Within HSE06, pseudobrookite-type aluminum titanate is found to have a calculated smallest valence-to-conduction band gap at the same k-point of 5.012 eV. Within HSE06, ordered ZnS0.5Se0.5 (space group P6_3mc) is found to have a calculated smallest valence-to-conduction band gap at the same k-point of 2.662 eV. InZn2AgSe4 (space group I-42m) (biaxial ε∥ = -3%, (001) plane) was studied in GLLB-SC, where its calculated smallest valence-to-conduction band gap at the same k-point equals 1.172 eV. In3AlSb4 (space group Pm) was studied in evGW0@r2SCAN, where its calculated smallest valence-to-conduction band gap at the same k-point equals 0.788 eV. Within HSE06, LaSr2NaSe4 (space group P2/m) (biaxial ε∥ = -0.5%, (001) plane) is found to have a calculated smallest valence-to-conduction band gap at the same k-point of 2.262 eV. Ti3N2O3 (space group Cmcm) was studied in vdW-DF3-opt1, where its calculated smallest valence-to-conduction band gap at the same k-point equals 1.590 eV. ZnSiPAs (space group I2_12_12_1) was studied in rev-vdW-DF2, where its calculated smallest valence-to-conduction band gap at the same k-point equals 1.222 eV. Within HSEsol, CsHSe (space group I4mm) is found to have a calculated smallest valence-to-conduction band gap at the same k-point of 3.414 eV. Ga4InP3As2 (space group I-4m2) was studied in B1WC, where its calculated smallest valence-to-conduction band gap at the same k-point equals 1.643 eV. Within r2SCAN, lithium indium oxide (space group R3m) is found to have a calculated smallest valence-to-conduction band gap at the same k-point of 2.825 eV. layered hexagonal MoMgN2 (biaxial ε∥ = -4.5%, (10-10) plane) was studied in AM05, where its calculated smallest valence-to-conduction band gap at the same k-point equals 1.256 eV. Rb3BrI2 (space group P-3m1) (constrained to the K3BrI2 lattice) was studied in HSE12, where its calculated smallest valence-to-conduction band gap at the same k-point equals 5.383 eV. Within HSE06, PtBa2O4 (space group Cmmm) is found to have a calculated smallest valence-to-conduction band gap at the same k-point of 2.203 eV. BeCdSe2 (space group Cm) (-2.25% biaxial strain in the (010) plane) was studied in HSE06, where its calculated smallest valence-to-conduction band gap at the same k-point equals 2.738 eV. spinel zinc gallate (3 GPa) was studied in LDA, where its calculated smallest valence-to-conduction band gap at the same k-point equals 2.829 eV. SrHOI (space group P6_3mc) ((0001) in-plane biaxial strain of -3%, no out-of-plane cell relaxation) was studied in r2SCAN, where its calculated smallest valence-to-conduction band gap at the same k-point equals 4.124 eV.